At the r2SCAN+rVV10 level, rhombohedral Bi3Pb6Tl (R-3m) shows a plasma frequency along a of 7.56 eV, a plasma frequency along b of 7.56 eV, a plasma frequency along c of 4.39 eV and a highest plasma frequency of any direction of 7.56 eV.
According to r2SCAN+rVV10, the (301) surface of Sn4S5 (I4/m) has a work function of 4.64 eV.